First-principles data

single Cu adatom at a B-type step on Cu(111) with Si in every other edge site
functional: transition-state theory on PBEsol with r2SCAN+rVV10's prefactor
remark: the same calculation in r2SCAN+rVV10 missed its lab check on barriers; the added element's arrangement is assumed; the prefactor is assumed, and may be tenfold off
kex,down per path (T = 25 °C): 1.5e+09 s⁻¹
kex,down per path (T = 100 °C): 6.4e+09 s⁻¹
kex,down per path (T = 250 °C): 3.4e+10 s⁻¹
kex,down per path (T = 400 °C): 8.7e+10 s⁻¹